crystal & symmetry & functional & calculated VBM–CBM gap [eV] \\
\hline
LiRhZrO4 & Imma & HSE06 hybrid DFT & 3.03 \\
orthorhombic LaZn₃As₃ & Pnma, orthorhombic & HSE06 hybrid DFT & 0.44 \\
orthorhombic K₆Pd₃Br₄Cl₈ & Amm2, orthorhombic & HSE06 hybrid DFT & 2.54 \\
rhombohedral PaOCl & R-3m, rhombohedral & HSE06 hybrid DFT & 1.16 \\
rhombohedral Ba₂SrV₂O₈ & R3m, rhombohedral & HSE06 hybrid DFT & 5.35 \\
monoclinic KLiZnCl₄ & P2₁/m, monoclinic & HSE06 hybrid DFT & 5.95 \\
cubic Tl₂B₁₂H₁₂ & Fm-3, cubic & GW (G₀W₀@r2SCAN) & 6.49 \\
Ba4N2ICl & R-3m & r2SCAN+rVV10 & 1.21 \\
monoclinic Ba₆SeS₃Cl₂ & C2/m, monoclinic & HSE06 hybrid DFT & 0.00 \\
rhombohedral Na₄PaU₃N₈ & R-3m, rhombohedral & HSE06 hybrid DFT & 2.62 \\
ThP2O6F2 & P-3m1 & HSE06 hybrid DFT & 6.88 \\
tetragonal Cs₂KRuOF₅ & I4mm, tetragonal & r2SCAN meta-GGA & 1.59 \\
monoclinic MoRh₆Pt₂ & C2/m, monoclinic & HSE06 hybrid DFT & 0.00 \\
cubic Rb₂LiPCl₆ & Fm-3m, cubic & HSE06 hybrid DFT & 3.28 \\
monoclinic Cs₃CeTh₂Se₆ & C2/m, monoclinic & HSE06 hybrid DFT & 0.00 \\
Mg3Ir2Si & Fd-3m & HSE06 hybrid DFT & 0.00 \\
monoclinic RbK₂GdCr₂O₈ & C2, monoclinic & HSE06 hybrid DFT & 2.31 \\
trigonal Na₂PtC₂ & P-3m1, trigonal & HSE06 hybrid DFT & 0.91 \\
Ta4WMn5 & P4/mmm & r2SCAN meta-GGA & 0.00 \\
rhombohedral Rb₂Zn₃RuF₁₂ & R-3m, rhombohedral & HSE06 hybrid DFT & 2.61 \\
FeNi2Pt & P4/mmm & HSE06 hybrid DFT & 0.00 \\
cubic RhIrZnSn & F-43m, cubic & HSE06 hybrid DFT & 0.00 \\
hexagonal TaWSe₄ & P-6m2, hexagonal & HSE06 hybrid DFT & 0.00 \\
rhombohedral TlInO₃ & R-3, rhombohedral & HSE06 hybrid DFT & 1.23 \\